r²SCAN run on monoclinic V11FeB8 [P2/m] finished: shear modulus = 213 GPa, Young's modulus = 504 GPa, Poisson ratio = 0.18, density = 6.03 g/cm³, hydrostatic bulk modulus = 265 GPa, universal anisotropy index = 0.08
r²SCAN run on tetragonal Pd12Au3Ge [P4/mmm] finished: shear modulus = 39.2 GPa, Young's modulus = 110 GPa, Poisson ratio = 0.40, density = 13.1 g/cm³, hydrostatic bulk modulus = 176 GPa, universal anisotropy index = 1.8
r²SCAN run on tetragonal MgRh4Sn6 [I-42m] finished: shear modulus = 56.8 GPa, Young's modulus = 147 GPa, Poisson ratio = 0.29, density = 8.34 g/cm³, hydrostatic bulk modulus = 118 GPa, universal anisotropy index = 0.21
r2SCAN+U+rVV10 run on monoclinic CoAu2F8 [C2/m] finished: shear modulus = 23.8 GPa, Young's modulus = 64.5 GPa, Poisson ratio = 0.35, density = 7.11 g/cm³, hydrostatic bulk modulus = 65.4 GPa, universal anisotropy index = 4.8
r²SCAN run on tetragonal CrPd6In [P4/mmm] finished: shear modulus = 49.0 GPa, Young's modulus = 134 GPa, Poisson ratio = 0.36, density = 10.9 g/cm³, hydrostatic bulk modulus = 163 GPa, universal anisotropy index = 1.8
r²SCAN run on rhombohedral AcH3F6 [R3m] finished: shear modulus = 9.5 GPa, Young's modulus = 27.0 GPa, Poisson ratio = 0.42, density = 4.11 g/cm³, hydrostatic bulk modulus = 53.8 GPa, universal anisotropy index = 23
r²SCAN run on orthorhombic V2CoSi [Ama2] finished: shear modulus = 105 GPa, Young's modulus = 271 GPa, Poisson ratio = 0.29, density = 6.57 g/cm³, hydrostatic bulk modulus = 211 GPa, universal anisotropy index = 0.12
r²SCAN run on Sm2ReC2 [Pnma] finished: shear modulus = 68.8 GPa, Young's modulus = 174 GPa, Poisson ratio = 0.26, density = 9.64 g/cm³, hydrostatic bulk modulus = 121 GPa, universal anisotropy index = 0.31
r²SCAN run on tetragonal Mg2Cu2In [P4/mbm] finished: shear modulus = 37.7 GPa, Young's modulus = 96.1 GPa, Poisson ratio = 0.27, density = 5.62 g/cm³, hydrostatic bulk modulus = 69.2 GPa, universal anisotropy index = 1.1
r²SCAN run on orthorhombic Nb2Au [Fmmm] finished: shear modulus = 50.2 GPa, Young's modulus = 138 GPa, Poisson ratio = 0.37, density = 12 g/cm³, hydrostatic bulk modulus = 179 GPa, universal anisotropy index = 1.4
r²SCAN run on triclinic Ga3AlO6 [P-1] finished: shear modulus = 87.6 GPa, Young's modulus = 228 GPa, Poisson ratio = 0.30, density = 5.42 g/cm³, hydrostatic bulk modulus = 187 GPa, universal anisotropy index = 0.87
r²SCAN run on orthorhombic Ta6Mo5Co [Immm] finished: shear modulus = 99.2 GPa, Young's modulus = 260 GPa, Poisson ratio = 0.31, density = 13.8 g/cm³, hydrostatic bulk modulus = 232 GPa, universal anisotropy index = 0.25